First-principles data

Compound & Case & Method & Remark & TS energy shift, covered minus clean surface, gas-referenced [eV] \\
\hline
reaction Ru(CH3C(O)CHC(CH2)O)(acac)2* → Ru(acac)2* + CH3C(O)CHC(CH2)O* on Ru(0001) precovered with 15.7 Si per nm² & 1.59 nm² cell, acac: acetylacetonate & rev-vdW-DF2 & this method missed its lab check on clean surfaces' barriers; the search may have missed a lower arrangement of the layer; it binds differently on the clean surface; the clean surface's cell may differ in width & 1.05 \\
the reaction Mo(PhEt)2* + O* → Mo(cyclo[C(CHCH3)CHCHCHCHCH])(PhEt)* + OH* on Mo(110) precovered with 9.1 O per nm² & 1.75 nm² cell, PhEt: ethylbenzene & rev-vdW-DF2 & this method missed its lab check on clean surfaces' barriers; it binds differently on the clean surface; the clean surface's cell may differ in width & 1.65 \\